Simulation summary

Q: What does HSE06 with spin-orbit coupling give for LaTl2Bi2 in Cmcm, no. 63?
A: The SOC-induced band gap narrowing (HSE06) is 0.00 eV.

Task: estimate the r2SCAN meta-GGA result for T1-Mo5Si3(101) surface.
Answer: work function 4.43 eV

Task: estimate the r2SCAN+rVV10 result for Cu3TaTe2Se2 in Cmm2, no. 35.
Answer: average volume per atom 23.9 Å³ per atom

Task: estimate the RPBE result for the (010) surface of TiGeSi in Cmcm.
Answer: DFT-RPBE adsorption energy E_ads of H 0.20 eV

Task: estimate the HSE06 hybrid DFT result for Ra2Ca2Bi2S in I4/mmm.
Answer: calculated band gap 1.00 eV

Q: What does r2SCAN meta-GGA give for DyAgO2 in R-3m, no. 166?
A: The shear modulus is 31 GPa and the tensile modulus is 85 GPa.

Task: estimate the r2SCAN meta-GGA result for Hf6CoBi2 in P-62m, no. 189.
Answer: average volume per atom 21.2 Å³ per atom

Task: estimate the HSE06 hybrid DFT result for Sc8Pd2Pt in C2/m, no. 12.
Answer: calculated band gap 0.00 eV